DFT results

r²SCAN+rVV10 run on isolated Mo adatom on W(110) whose top layer contains Ga at a fraction of 1/4 (remark: the added element's arrangement is assumed) finished: distance to the nearest W atom (at its lowest site) = 2.44 Å, height above the clean surface's outermost atom (at its lowest site) = 1.52 Å, Bader charge (at its lowest site) = -0.08 e, magnitude of its Hirshfeld spin moment (at its lowest site) = 0.00 μB